Q: What does r2SCAN give for cubic Ge3Bi4 (P-43m) (external pressure of 2 GPa)?
A: The density of electronic states g(E) within roughly 0.2 eV on either side of the Fermi level is 0.115 states/eV per atom.

Q: What does r2SCAN give for tetragonal WPd2NiGe2 (P-4m2) (external pressure of 12 GPa)?
A: The density of electronic states g(E) within roughly 0.2 eV on either side of the Fermi level is 0.942 states/eV per atom.

Task: estimate the LDA result for tetragonal CrRhPd6 (P4/mmm) (remark: not the ground state; doubtful).
Answer: density of electronic states g(E) within roughly 0.2 eV on either side of the Fermi level 1.513 states/eV per atom, spin polarisation in the vicinity of the Fermi level 31.31 % and maximum atom-resolved spin moment 2.723 μ_B

Q: What does LDA give for Ti7Bi (I4/mmm) (-3% biaxial strain in the (110) plane)?
A: The density of electronic states g(E) within roughly 0.2 eV on either side of the Fermi level is 1.397 states/eV per atom.

Task: estimate the r2SCAN result for A15 V3Au (Pm-3n) (ε_[110] = -2%, uniaxial).
Answer: density of electronic states g(E) within roughly 0.2 eV on either side of the Fermi level 1.582 states/eV per atom, E(ε) − E(0) 3.351 meV per atom and longitudinal stress in uniaxial tension (+) or compression (−) -3.780 GPa

Q: What does r2SCAN give for Nb8Ta (I4/mmm) (on the lattice of V8Ta)?
A: The density of electronic states g(E) within roughly 0.2 eV on either side of the Fermi level is 1.050 states/eV per atom.

Task: estimate the HSEsol result for trigonal Pt2Ni3Pb4 (P3m1) (external pressure of 6 GPa).
Answer: density of electronic states g(E) within roughly 0.2 eV on either side of the Fermi level 0.341 states/eV per atom

Task: estimate the LDA result for C54 titanium disilicide.
Answer: density of electronic states g(E) within roughly 0.2 eV on either side of the Fermi level 0.375 states/eV per atom

Q: What does PBEsol give for BaRuN3 (Cmcm)?
A: The density of electronic states g(E) within roughly 0.2 eV on either side of the Fermi level is 0.328 states/eV per atom.

Task: estimate the LAK result for Ba2Ag4InSi3 (P-4m2).
Answer: density of electronic states g(E) within roughly 0.2 eV on either side of the Fermi level 0.495 states/eV per atom

Q: What does PBEsol give for tetragonal Mn3CoNi4 (P4/mmm) (+3% biaxial strain in (001), no Poisson relaxation)?
A: The density of electronic states g(E) within roughly 0.2 eV on either side of the Fermi level is 1.391 states/eV per atom, the spin polarisation in the vicinity of the Fermi level is 14.50 %, the maximum atom-resolved spin moment is 2.125 μ_B and the average in-plane normal stress (+ tensile, − compressive) is 10.70 GPa.

Task: estimate the r²SCAN+rVV10 result for tetragonal Ni5AgSe (P4/mmm) (with the lattice vectors of Pd5AgSe).
Answer: density of electronic states g(E) within roughly 0.2 eV on either side of the Fermi level 1.534 states/eV per atom